Simulation summary

Calculations on Si on N's site in YAl3N4 (Cm) (an ordered alloy, on the 2a site with 4 Al neighbours at a mean 2.02 Å, in the growth that favours it most, with chemical potentials relative to the elements of -0.2 eV for Si and -2.3 eV for N) with r2SCAN with HSE06 band edges (remark: a lower state may be missing; the host itself is unstable; the chemical potentials are unsure; not checked against measurements) yield a defect formation energy ΔH_D,q (q = +2, E_F = E_V) of -1.36 eV, a defect formation energy ΔH_D,q (q = 0, E_F = E_V) of 2.14 eV and a defect formation energy ΔH_D,q (q = -1, E_F = E_V) of 4.26 eV. Calculations on the gas-phase reaction InH2(NMe2) → InH(NMe2) + H with a collision-limit estimate on PBE0-D3(BJ) (remark: not checked against measurements) yield a log10 of an upper bound on the high-pressure rate constant in s⁻¹ at 200 °C of -15.0, a log10 of an upper bound on the high-pressure rate constant in s⁻¹ at 300 °C of -9.4 and a log10 of an upper bound on the high-pressure rate constant in s⁻¹ at 400 °C of -5.5.